First-principles data

crystal	symmetry	system	theory	surface energy [J/m2]
P4O8	C2/c	(20-1) surface	r²SCAN+rVV10	0.21
SrSe₃	P4̄2₁m	(101) facet	DFT (r2SCAN)	0.34